Computed values

compound  space group  theory  result
lithium strontium arsenide (Li₂SrAs₂)  P2₁/m, monoclinic  HSEsol  formation energy per atom -0.91 eV per atom
potassium lanthanum copper antimonide (KLaCu₂Sb₂)  C2/m, monoclinic  DFT-r2SCAN  formation energy per atom -0.67 eV per atom
vanadium technetium chloride (VTcCl₆)  P3̄1c, trigonal  r2SCAN+U+rVV10  formation energy per atom -1.25 eV per atom
magnesium manganese silicide (MgMnSi₂)  Pnma, orthorhombic  DFT-r2SCAN  calculated energy gap 0.00 eV
calcium zirconium cobalt silicide (CaZrCoSi)  P4/nmm, tetragonal  DFT-r2SCAN  atomic volume 22.1 Å^3/atom
Cs₃Sr₂Br₂Cl₅  I4/mmm, tetragonal  r2SCAN0  formation energy per atom -2.53 eV per atom
Mg2GeTeBr4  P-3m1  r2SCAN+rVV10  atomic volume 27.3 Å^3/atom
sodium cobalt aluminum oxide (Na₃Co₃Al₂O₉)  P321, trigonal  r2SCAN+U  calculated Eg^dir 3.02 eV